Crystal; Space group; Method; Colour CIELAB (L*); Colour CIELAB (a*); Colour CIELAB (b*); Colour CIELAB (C*)
Re5Pr12C15; No. 189; r²SCAN; 71; 0.00; 0.00; 0.00
PtPd6CaSr2B2; No. 166; r²SCAN; 78; 0.00; 3; 3
W2CuYbO8; No. 13; r²SCAN; 54; -2; -2; 3
AlPd2Ca; No. 59; r²SCAN; 83; 3; 12; 13
ordered Sc2Mg0.5Zn2.5; No. 123; r²SCAN; 78; 1; 3; 3
IrYH5; No. 71; r²SCAN; 65; 0.00; 17; 17
NiPt2Zn4; R-3m; r²SCAN; 82; 5; 6; 8
Ti5Zr; No. 189; r²SCAN; 82; -1; 2; 2
BaCuZn; C2/m; r²SCAN; 81; -2; 12; 12
Ga3CuY3; No. 12; r²SCAN; 74; 2; 9; 9
Au5Cs7H2; No. 71; r²SCAN; 33; 5; -13; 14
Sn4Pd2Ni; No. 166; r²SCAN; 83; 1; -3; 3